Within harmonic transition-state theory on r2SCAN+rVV10//rev-vdW-DF2, HCN(ads) → CH(ads) + N(ads) on the Ru(10-11) surface (remark: the same calculation in rev-vdW-DF2 missed its lab check on barriers) is found to have a base-10 logarithm of the forward reaction rate constant in s⁻¹ at 200 °C of 4.9, a base-10 logarithm of the forward reaction rate constant in s⁻¹ at 300 °C of 6.4, a base-10 logarithm of the forward reaction rate constant in s⁻¹ at 400 °C of 7.4, a common logarithm of the rate constant of the back reaction in s⁻¹ per site, at 300 °C and unit coverages of -5.6 and a log10 of the reaction probability per gas-surface collision at 300 °C of 0.0.